First-principles data

Task: estimate the r²SCAN+rVV10 result for the etch step (*Si)2SiF2 + H2O(g) → (*Si)SiF2(OH) + *SiH (H2O breaking the Si-Si back bond; once the site has reacted with 1 F2) on Si(111):F (1 F per top Si) (simulation cell of 1.15 nm²) (remark: an adsorbed atom starts beneath the surface; the saddle covers only a later part of the step).
Answer: Si-O distance at the transition state (a bond that the reaction forms) 1.78 Å, Si-H distance at the transition state (a bond that the reaction forms) 2.44 Å, O-H distance at the transition state (a bond that the reaction breaks) 0.99 Å, Si-Si distance at the transition state (a bond that the reaction breaks) 3.80 Å and lower bound on the transition state's imaginary frequency 206 cm-1